Simulation summary

clean Mo(110), reaction Hf(NMe2)4 → C8H23HfN4* + H* (by C-H scission; Hf(NMe2)4 = tetrakis(dimethylamido)hafnium) at a full inhibitor layer of butanethiol (bound by BuSH → C4H9S* + ½ H2; 5.9 per nm²), less one molecule per cell,, 1.54 nm² periodic slab model by optB88-vdW//r2SCAN+rVV10 (remark: not checked against measurements; a product has no bond to the surface, and might desorb) → ΔE_rxn (separated reactants → adsorbed products) 0.13 eV
added Ru atom in a-La2Si2O7, E_F at midgap by r2SCAN+rVV10 on r2SCAN geometries (remark: not checked against measurements; a learned potential made the glass) → q of the most stable charge state 2 e
amorphous In-Ga oxide (In:Ga = 1:1), O atom (neighbours Ga at 1.87 Å (which has 3 O), Ga at 1.94 Å (4 O), In at 2.04 Å (4 O); 2.58 Å from the defect) at an O vacancy (charge +1; the missing O was bonded to 1 In and 2 Ga; nearest metals Ga at 1.8 Å, Ga at 1.9 Å, In at 2.3 Å, In at 3.5 Å and Ga at 3.6 Å) by LAK on r2SCAN geometries (remark: a learned potential made the glass; this form is never the stable one in HSE06) → s-projected atomic spin population (PAW sphere) 0.007 electrons, p-projected spin density integrated over the atomic PAW sphere 0.063 electrons
bare Cu(111) surface versus a methylated amorphous SiO2 surface used to model SiOCH, with 2.8 Si-CH3 and 1.4 OH per nm², initial uptake of (ethylcyclopentadienyl)(pyrrolyl)ruthenium after the inhibitor bis(dimethylamino)dimethylsilane (100 Pa; a full layer wherever it stays), gas-phase precursor at a pressure of 10 Pa by transition-state theory on optB88-vdW//r2SCAN+rVV10 (no better than guessing on published processes) (remark: r2SCAN+rVV10 missed its lab check on sticking probabilities; first steps on ideal surfaces, not a film's selectivity; one patch of a glass that a learned potential made; the limits are for a further step that takes 1 s or no time; the slab may have a lower form; this approach missed its lab check on selectivity; uptake on Cu(111) may be too high; uptake on SiOCH is rough) → lower bound on log10 of the ratio of uptake rates, Cu(111) to SiOCH, at 150 °C 5.6, lower bound on log10 of the ratio of uptake rates, Cu(111) to SiOCH, at 250 °C 2.9, lower bound on log10 of the ratio of uptake rates, Cu(111) to SiOCH, at 350 °C 2.0, upper bound on log10 of the uptake-rate ratio, Cu(111) to SiOCH, at 150 °C 12.7, upper bound on log10 of the uptake-rate ratio, Cu(111) to SiOCH, at 250 °C 6.8, upper bound on log10 of the uptake-rate ratio, Cu(111) to SiOCH, at 350 °C 5.2
a-GaZnO (Ga:Zn = 1:2), Zn atom (with a share of the trapped electrons; neighbours O at 1.94, 2.03 and 2.07 Å; nearest metal Zn at 2.59 Å; 4.35 Å from the defect) at interstitial H (charge -1; as a hydroxyl; nearest metals Zn at 2.3 Å, Zn at 2.4 Å, Ga at 2.6 Å, Ga at 2.6 Å and Ga at 2.9 Å) by r2SCAN ΔSCF (remark: not checked against measurements; a learned potential made the glass; metals trap two of the electrons, and in HSE06 such forms are almost never as stable as charge +1; without the cell's charged background, about 0.2 eV higher per unit of positive charge) → zinc 2p core-level binding energy minus its mean value in the film without defects -0.03 eV
gas-phase CH2⁺ formation via e⁻ + CH2NH2 → NH2 + CH2⁺ + 2e⁻, parent molecule: aminomethyl radical by PBE0-D3(BJ)//ωB97X-D3(BJ) (remark: not checked against measurements) → thermochemical threshold E_th(0 K) 14.85 eV
reaction Ta(N(CH3)2)* → Ta(CH3NCH2)* + H* on Al-terminated Al3Ta(110) by RPBE//rev-vdW-DF2 (remark: this method puts whole depositions too far uphill) → energy of reaction with all species adsorbed separately 0.72 eV
α-cristobalite SiO2(101) slab with 4.9 Si-H terminations per nm² of surface, reaction Si-H* + SiMe3(NMe2) → Si-SiMe3* + HNMe2 (SiMe3(NMe2) = (dimethylamino)trimethylsilane), 1.63 nm² periodic slab model by rev-vdW-DF2//r2SCAN+rVV10 (remark: r2SCAN+rVV10 missed its lab check on barriers) → activation energy from the adsorbed state 1.75 eV, transition-state level, with the zero of energy at the separated reactants 1.37 eV
surface reaction CO2(a) → CO(a) + O(a) on the Si termination of tetragonal MoSi2(112) in the presence of 12.1 preadsorbed O atoms per nm², periodic surface cell of 1.24 square nanometres by harmonic transition-state theory on rev-vdW-DF2 (remark: this method missed its lab check on clean surfaces' barriers; the surface itself rearranges; the layer rearranges into a higher form than its reference, and a lower one may exist; the layer has a lower arrangement that the search missed; the barrier may be too high, as the path starts above the reactants' lowest state; may include a further rebuilding of the surface) → lg(k_rev/s⁻¹) at 300 °C, site-normalised, unit coverages 1.2
the gas-phase dissociative electron attachment e⁻ + InF2(NH2) → InF(NH2)⁻ + F by r2SCAN-D4//ωB97X-D3(BJ) (remark: not checked against measurements) → thermochemical threshold E_th(0 K) 2.25 eV
reduced-density amorphous InGaZnO4 (ρ = 5.53 g cm⁻³), O atom (bonded to 3 In and 1 Ga at 1.93 to 2.43 Å), non-defective cell, melt-quench realization 4 by r2SCAN with semicore states (remark: such values missed their lab check; a learned potential made the glass) → nuclear quadrupole coupling constant C_Q of ¹⁷O 2.81 MHz
the reaction Ru(acac)3* + H* → Ru(acac)2* + Hacac* on Ru(0001) precovered with 7.5 H per nm², 1.59 nm² cell, Hacac: acetylacetone (enol), acac: acetylacetonate by rev-vdW-DF2 (remark: the barrier may be too low, as DFT didn't follow the whole path; DFT didn't follow the whole path) → length of the breaking Ru-O bond in the transition state 2.13 Å, TS O···H distance (bond formation) 1.36 Å, ν_imag of the transition state (magnitude, slab frozen) 1360 cm-1, Bader charge on the adsorbate in the transition state (net) -1.24 e, ZPE(TS) − ZPE(reactant state) -0.08 eV